formula & symmetry & case & functional & bond length H-Hf (at the defect, 96-site cell, one k-point) [Å] \\
\hline
HfZrO4 & Pc & hydrogen-lanthanum pair (H_i–La_Zr), polar orthorhombic phase, alternating Hf and Zr (001) layers, charge state -2, C1 symmetry & HSE06 at r²SCAN's lattice & 2.052 \\